Computed values

Calculations on MgGa2Te4 in P-42m with PBEsol yield a formation enthalpy of -0.41 eV atom⁻¹. With MS-B86bl, we obtain for MgPd5Se in #123 an electronic density of states near the Fermi level (within about 0.2 eV) of 0.268 states/eV per atom. Calculations on AlHf4Ni in #97 with PBEsol+DMFT yield a theoretical band gap Eg of 0.00 eV. Calculations on SrMoO4 (strontium molybdate) in #125 with HSE06 yield a theoretical band gap Eg of 4.64 eV.